compound & symmetry & functional & remark & ΔE$_{mix}$ vs. Fm-3m SrF$_{2}$ and Fm-3m HgF$_{2}$ [meV per atom] \\
\hline
SrHgF4 & P4/mmm & DFT (LDA) & doubtful: the cell and its end members may not have kept one structure & -0.270 \\
F$_{8}$Hg$_{3}$Sr & Pm-3m & DFT-PBEsol & doubtful: the cell and its end members may not have kept one structure & 5.809 \\